{"compound": "bare Ru(0001)", "system": "tricarbonyl(trimethylenemethane)ruthenium adsorbed on a full inhibitor layer of p-toluidine (bound by toluidine → C7H8N* + ½ H2; 1.9 per nm²), 1.57 nm² cell", "method": "r²SCAN+rVV10", "remark": "not checked against measurements; it binds more strongly between the inhibitors", "molecular ΔE_ads (negative for binding) [eV]": -0.60}
{"compound": "W(110) (clean surface)", "system": "reaction Ta(NtBu)(NMe2)3 → Ta(NtBu)(NMe2)2* + NMe2* (Ta(NtBu)(NMe2)3 = (tert-butylimido)tris(dimethylamido)tantalum) at a full inhibitor layer of aniline (bound by aniline → C6H6N* + ½ H2; 2.7 per nm²), less one molecule per cell,, 1.48 nm² cell", "method": "rev-vdW-DF2//r²SCAN+rVV10", "remark": "not checked against measurements; its electronic state is in doubt", "activation barrier relative to the adsorbed state [eV]": 1.08}
{"compound": "methylated amorphous SiO2 (a model of SiOCH), with 2.8 Si-CH3 and 1.4 OH per nm²", "system": "reaction C10H23Si* + H2 → C10H24Si + H* at a full inhibitor layer of (dimethylamino)dimethyl(octyl)silane (bound by SiMe2(nOct)(NMe2) + H* → SiC10H23* + C2H7N; 0.7 per nm²), 1.45 nm² cell", "method": "optB88-vdW//r²SCAN+rVV10", "remark": "r2SCAN+rVV10 missed its lab check on layers' densities and losses; crowded by its periodic images; one patch of a glass that a learned potential made; the slab may have a lower form", "activation barrier relative to the adsorbed state [eV]": 2.60, "transition-state energy relative to the separated reactants [eV]": 2.47}
{"compound": "amorphous HfO2 with 6.7 OH per 100 Å² of surface", "system": "reaction O-H* + HfCp(OMe)3 → O-Hf(C5H5)(OMe)2* + MeOH (HfCp(OMe)3 = (cyclopentadienyl)trimethoxohafnium) at a full inhibitor layer of butanethiol (bound by BuSH + OH* → C4H9S* + H2O; 3.3 per nm²), less one molecule per cell,, 1.19 nm² cell, gas at 10 Pa", "method": "transition-state theory on HSE06-D3(BJ)//r²SCAN+rVV10", "remark": "not checked against measurements; one patch of a glass that a learned potential made; with estimated vibrations", "Arrhenius activation energy of the reaction from the adsorbed state at 250 °C [eV]": 0.65, "common logarithm of the forward reaction rate coefficient (per second, from the adsorbed state) at 250 °C": 6.8, "log10 of the rate constant of the reverse reaction in s⁻¹ at 250 °C": 12.8, "log10 of the reaction probability per surface collision at 250 °C": -0.5}
{"compound": "amorphous WO3 with an OH density of 4.1 nm⁻², as a model of native W oxide", "system": "H2 adsorbed on a full inhibitor layer of acetic acid (bound by AcOH + OH* → C2H3O2* + H2O; 3.4 per nm²), 1.46 nm² cell", "method": "r²SCAN+rVV10", "remark": "this method missed its lab check on layers' densities and losses; one patch of a glass that a learned potential made; the reference surface relaxed to a lower form", "molecular ΔE_ads (negative for binding) [eV]": -0.11}
{"compound": "bare Cu(111)", "system": "reaction [C6H6N]* + HfCp2Me2 → Me* + [C6H6N]Hf(C5H5)2Me (HfCp2Me2 = bis(cyclopentadienyl)dimethylhafnium) at a full inhibitor layer of aniline (bound by aniline → C6H6N* + ½ H2; 5.4 per nm²), less one molecule per cell,, 1.48 nm² cell", "method": "optB88-vdW//r²SCAN+rVV10", "remark": "not checked against measurements; a surface atom is drawn up, over an unknown barrier; an inhibitor lifts off the surface, over an unknown barrier; from a constrained structure, not a true saddle", "transition-state energy relative to the separated reactants [eV]": 0.69, "activation barrier relative to the adsorbed state [eV]": 1.44}
{"compound": "Si0.5Ge0.5(100)-(2×1), with one H on each dimer atom", "system": "reaction Si-H* + Ru(dmbd)(CO)3 → Si-Ru(CO)3(dmbd·H)* (Ru(dmbd)(CO)3 = tricarbonyl(2,3-dimethylbutadiene)ruthenium), 1.22 nm² cell", "method": "rev-vdW-DF2//r²SCAN+rVV10", "remark": "r2SCAN+rVV10 missed its lab check on barriers; one random arrangement of the alloy; the saddle may be that of another motion", "activation barrier relative to the adsorbed state [eV]": 1.38, "transition-state energy relative to the separated reactants [eV]": 0.87}
{"compound": "pristine (100) surface of TiN", "system": "reaction ZrCp(NMe2)3 → Zr(C5H5)(NMe2)2* + NMe2* (ZrCp(NMe2)3 = (cyclopentadienyl)tris(dimethylamido)zirconium) at a full inhibitor layer of butanethiol (bound by BuSH → C4H9S* + ½ H2; 5.6 per nm²), less one molecule per cell,, 1.78 nm² cell, gas at 10 Pa", "method": "transition-state theory on r²SCAN+rVV10", "remark": "not checked against measurements; from a constrained structure, not a true saddle; its electronic state is in doubt; the final products' energy is unknown; the inhibitors move aside, over an unknown barrier; the reference layer relaxed to a lower form; with estimated vibrations", "log10 of the net rate per site in s⁻¹ at 150 °C, ignoring competing reactions": -64.8, "log10 of the net rate per site in s⁻¹ at 250 °C, ignoring competing reactions": -53.8, "log10 of the net rate per site in s⁻¹ at 350 °C, ignoring competing reactions": -46.3}
{"compound": "amorphous MoO3 with 4.1 OH per nm² (a model of molybdenum's native oxide), carrying the product of Mo(cht)(CO)3 → Mo(cht)(CO)2* + CO", "system": "reaction Mo(cht)(CO)2* + H2 → MoH(cht)(CO)2* + H* (with that H on an atom that held the fragment), 1.46 nm² cell", "method": "HSE06-D3(BJ)//r²SCAN+rVV10", "remark": "not checked against measurements; one patch of a glass that a learned potential made; the precursor's own reaction is doubtful; the reference surface relaxed to a lower form; the surface rearranged as it relaxed", "reaction energy from the separated reactants to the adsorbed products [eV]": -0.36}
{"compound": "amorphous Al2O3 with 7.2 OH per 100 Å² of surface", "system": "reaction O-H* + SiPh(OMe)3 → O-SiPh(OMe)2* + MeOH (SiPh(OMe)3 = trimethoxy(phenyl)silane), 2.22 nm² cell, gas at 10 Pa", "method": "transition-state theory on optB88-vdW//r²SCAN+rVV10", "remark": "r2SCAN+rVV10 missed its lab check on sticking probabilities; a higher saddle may lie on the way; an unconfirmed saddle; from a constrained structure, not a true saddle; one patch of a glass that a learned potential made; the saddle may be that of another motion; the slab has a lower form", "Arrhenius activation energy of the reaction from the adsorbed state at 250 °C [eV]": 1.20, "common logarithm of the forward reaction rate coefficient (per second, from the adsorbed state) at 250 °C": 0.4, "log10 of the rate constant of the reverse reaction in s⁻¹ at 250 °C": 0.1, "log10 of the reaction probability per surface collision at 250 °C": -4.1}
{"compound": "wurtzite CoO(0001) with 5.7 bridging OH per nm² (a model of cobalt's native oxide), carrying the product of Mo(CO)6 → Mo(CO)5* + CO", "system": "reaction Mo(CO)5* + H2 → Mo(CO)4(H2)* + CO, 1.40 nm² cell", "method": "rev-vdW-DF2//r²SCAN+rVV10", "remark": "not checked against measurements; this method nearly closes the oxide's gap", "reaction energy from the separated reactants to the adsorbed products [eV]": 0.20, "ΔE_rxn (separated reactants → separated products) [eV]": 1.12, "desorption energy of the gaseous by-product [eV]": 0.92}
{"compound": "Si(110) surface with each topmost Si atom capped by one hydrogen atom", "system": "reaction Si-H* + GeCl4 → Si-GeCl3* + HCl, 1.25 nm² cell", "method": "HSE06-D3(BJ)//r²SCAN+rVV10", "remark": "not checked against measurements", "reaction energy from the separated reactants to the adsorbed products [eV]": -0.46, "ΔE_rxn (separated reactants → separated products) [eV]": -0.19, "desorption energy of the gaseous by-product [eV]": 0.26}